Within BKS (force field), silica (Ia$\bar{3}$d, #230) (+1.5% biaxial strain in the (111) plane) is found to have an E$_{strain}$ of 3.414 meV/atom and a mean biaxial stress (tension positive) of 2.178 GPa.
HfSn4S8Se2 (C2/m) (+3% biaxial strain in the (001) plane, other dimensions held) was studied in SevenNet-l3i5+D3(BJ) (machine-learned potential), where its E$_{strain}$ equals 14.41 meV/atom and its mean biaxial stress (tension positive) equals 3.088 GPa.
In4GaN5 (I4/m) (+1.6% uniaxial strain along [100]) was studied in PBEsol, where its E$_{strain}$ equals 2.031 meV/atom and its applied uniaxial stress (σ > 0 for tension) equals 3.434 GPa.
Within r2SCAN, vanadium monoselenide (P6$_{3}$/mmc, #194) (+1.2% biaxial strain in the (10-10) plane) (remark: not the ground state; doubtful) is found to have an E$_{strain}$ of 2.347 meV/atom.
Within PET-OMAD-S (machine-learned potential), Cu2HgSnSTe3 (Cm) (+3% uniaxial strain along [010]) is found to have an E$_{strain}$ of 4.064 meV/atom and an applied uniaxial stress (σ > 0 for tension) of 1.568 GPa.
tetrataenite (FeNi) (-1.5% uniaxial strain along [100]) was studied in EAM (force field) (remark: not the ground state), where its E$_{strain}$ equals 1.879 meV/atom and its applied uniaxial stress (σ > 0 for tension) equals -4.050 GPa.
Within PET-OMAD-S (machine-learned potential), Ca6MoWO12 (R-3) (+1% uniaxial strain along [11-20]) is found to have an E$_{strain}$ of 0.584 meV/atom and an applied uniaxial stress (σ > 0 for tension) of 1.397 GPa.
CoNiSi$_{2}$Zr$_{2}$ (C2/m, #12) (-1.5% uniaxial strain along [100]) was studied in PET-OMat-S (machine-learned potential), where its E$_{strain}$ equals 2.675 meV/atom and its applied uniaxial stress (σ > 0 for tension) equals -3.769 GPa.